r²SCAN+rVV10 gives monoclinic Pd₂GeO₆ [C2/m, #12] (temperature: 600 K) an upper cut-off frequency enclosing 50% of the integrated spectral thermal conductivity κ(ω) of 104 cm⁻¹ and an upper cut-off frequency enclosing 90% of the integrated spectral thermal conductivity κ(ω) of 234 cm⁻¹.

r²SCAN+U+rVV10 gives rhombohedral Mn₃PdO₈ [R-3m, #166] (temperature: 600 K) an upper cut-off frequency enclosing 50% of the integrated spectral thermal conductivity κ(ω) of 117 cm⁻¹ and an upper cut-off frequency enclosing 90% of the integrated spectral thermal conductivity κ(ω) of 253 cm⁻¹.

r²SCAN+rVV10 predicts that monoclinic TeS₂ [C2, #5] (temperature: 300 K) has an upper cut-off frequency enclosing 50% of the integrated spectral thermal conductivity κ(ω) of 41 cm⁻¹ and an upper cut-off frequency enclosing 90% of the integrated spectral thermal conductivity κ(ω) of 100 cm⁻¹.

DFT (r2SCAN) predicts that triclinic Cu₂WO₄ [P-1, #2] (temperature: 300 K) has an upper cut-off frequency enclosing 50% of the integrated spectral thermal conductivity κ(ω) of 36 cm⁻¹ and an upper cut-off frequency enclosing 90% of the integrated spectral thermal conductivity κ(ω) of 227 cm⁻¹.

DFT (r2SCAN) predicts that orthorhombic Ba₃ZnB₅O₁₀(PO₄) [Pmn2₁, #31] (temperature: 300 K) has an upper cut-off frequency enclosing 50% of the integrated spectral thermal conductivity κ(ω) of 49 cm⁻¹ and an upper cut-off frequency enclosing 90% of the integrated spectral thermal conductivity κ(ω) of 369 cm⁻¹.

r²SCAN+rVV10 predicts that rhombohedral Rb₂K₂BeAs₂ [R-3m, #166] (temperature: 300 K) has an upper cut-off frequency enclosing 50% of the integrated spectral thermal conductivity κ(ω) of 34 cm⁻¹ and an upper cut-off frequency enclosing 90% of the integrated spectral thermal conductivity κ(ω) of 78 cm⁻¹.

r²SCAN+rVV10 gives monoclinic Li₂TeO₃ [C2/c, #15] (temperature: 300 K) an upper cut-off frequency enclosing 50% of the integrated spectral thermal conductivity κ(ω) of 60 cm⁻¹ and an upper cut-off frequency enclosing 90% of the integrated spectral thermal conductivity κ(ω) of 250 cm⁻¹.

DFT (r2SCAN) gives orthorhombic LaAuO₂ [Immm, #71] (temperature: 300 K) an upper cut-off frequency enclosing 50% of the integrated spectral thermal conductivity κ(ω) of 41 cm⁻¹ and an upper cut-off frequency enclosing 90% of the integrated spectral thermal conductivity κ(ω) of 129 cm⁻¹.

r²SCAN+U predicts that MnSnO3 [R3c] (at 300 K) has an upper cut-off frequency enclosing 50% of the integrated spectral thermal conductivity κ(ω) of 65 cm⁻¹ and an upper cut-off frequency enclosing 90% of the integrated spectral thermal conductivity κ(ω) of 179 cm⁻¹.

r²SCAN+U predicts that monoclinic Ca₂CoF₆ [P2₁/c, #14] (temperature: 300 K) has an upper cut-off frequency enclosing 50% of the integrated spectral thermal conductivity κ(ω) of 53 cm⁻¹ and an upper cut-off frequency enclosing 90% of the integrated spectral thermal conductivity κ(ω) of 239 cm⁻¹.

r²SCAN+rVV10 gives trigonal Ac₂GeCl₂ [P-3m1, #164] (temperature: 300 K) an upper cut-off frequency enclosing 50% of the integrated spectral thermal conductivity κ(ω) of 35 cm⁻¹ and an upper cut-off frequency enclosing 90% of the integrated spectral thermal conductivity κ(ω) of 93 cm⁻¹.

r²SCAN+rVV10 gives rhombohedral AcHICl [R3m, #160] (temperature: 600 K) an upper cut-off frequency enclosing 50% of the integrated spectral thermal conductivity κ(ω) of 36 cm⁻¹ and an upper cut-off frequency enclosing 90% of the integrated spectral thermal conductivity κ(ω) of 78 cm⁻¹.

DFT (r2SCAN) predicts that orthorhombic Gd₂WO₆ [P2₁2₁2₁, #19] (temperature: 600 K) has an upper cut-off frequency enclosing 50% of the integrated spectral thermal conductivity κ(ω) of 43 cm⁻¹ and an upper cut-off frequency enclosing 90% of the integrated spectral thermal conductivity κ(ω) of 113 cm⁻¹.

DFT (r2SCAN) gives orthorhombic MgZnPdO₄ [Imma, #74] (temperature: 600 K) an upper cut-off frequency enclosing 50% of the integrated spectral thermal conductivity κ(ω) of 70 cm⁻¹ and an upper cut-off frequency enclosing 90% of the integrated spectral thermal conductivity κ(ω) of 217 cm⁻¹.

DFT (r2SCAN) predicts that monoclinic SrVHTeO₆ [P2₁/c, #14] (temperature: 300 K) has an upper cut-off frequency enclosing 50% of the integrated spectral thermal conductivity κ(ω) of 43 cm⁻¹ and an upper cut-off frequency enclosing 90% of the integrated spectral thermal conductivity κ(ω) of 205 cm⁻¹.

r²SCAN+U gives tetragonal SrCrF₄ [I4/mcm, #140] (temperature: 300 K) an upper cut-off frequency enclosing 50% of the integrated spectral thermal conductivity κ(ω) of 50 cm⁻¹ and an upper cut-off frequency enclosing 90% of the integrated spectral thermal conductivity κ(ω) of 155 cm⁻¹.

DFT (r2SCAN) gives tetragonal Ta₂NiRuSn₂ [I-42d, #122] (temperature: 300 K) an upper cut-off frequency enclosing 50% of the integrated spectral thermal conductivity κ(ω) of 55 cm⁻¹ and an upper cut-off frequency enclosing 90% of the integrated spectral thermal conductivity κ(ω) of 122 cm⁻¹.

r²SCAN+rVV10 gives ZnMnGa4Se8 [C2] (at 600 K) an upper cut-off frequency enclosing 50% of the integrated spectral thermal conductivity κ(ω) of 36 cm⁻¹ and an upper cut-off frequency enclosing 90% of the integrated spectral thermal conductivity κ(ω) of 71 cm⁻¹.

DFT (r2SCAN) gives orthorhombic Ca₂BiO₂(AsO₄) [Cmc2₁, #36] (temperature: 600 K) an upper cut-off frequency enclosing 50% of the integrated spectral thermal conductivity κ(ω) of 46 cm⁻¹ and an upper cut-off frequency enclosing 90% of the integrated spectral thermal conductivity κ(ω) of 343 cm⁻¹.

DFT (r2SCAN) predicts that orthorhombic Rb₂Co₃S₄ [Ibam, #72] (temperature: 300 K) has an upper cut-off frequency enclosing 50% of the integrated spectral thermal conductivity κ(ω) of 48 cm⁻¹ and an upper cut-off frequency enclosing 90% of the integrated spectral thermal conductivity κ(ω) of 125 cm⁻¹.

DFT (r2SCAN) predicts that Zn2InPN4 [Pmn21] (at 600 K) has an upper cut-off frequency enclosing 50% of the integrated spectral thermal conductivity κ(ω) of 63 cm⁻¹ and an upper cut-off frequency enclosing 90% of the integrated spectral thermal conductivity κ(ω) of 107 cm⁻¹.

DFT (r2SCAN) gives MgZn2CrN4 [Pmn21] (at 600 K) an upper cut-off frequency enclosing 50% of the integrated spectral thermal conductivity κ(ω) of 61 cm⁻¹ and an upper cut-off frequency enclosing 90% of the integrated spectral thermal conductivity κ(ω) of 123 cm⁻¹.

DFT (r2SCAN) gives tetragonal LaSF [P4/nmm, #129] (temperature: 300 K) an upper cut-off frequency enclosing 50% of the integrated spectral thermal conductivity κ(ω) of 67 cm⁻¹ and an upper cut-off frequency enclosing 90% of the integrated spectral thermal conductivity κ(ω) of 174 cm⁻¹.

DFT (r2SCAN) predicts that monoclinic Ca₂PtGaO₆ [P2₁/c, #14] (temperature: 300 K) has an upper cut-off frequency enclosing 50% of the integrated spectral thermal conductivity κ(ω) of 76 cm⁻¹ and an upper cut-off frequency enclosing 90% of the integrated spectral thermal conductivity κ(ω) of 177 cm⁻¹.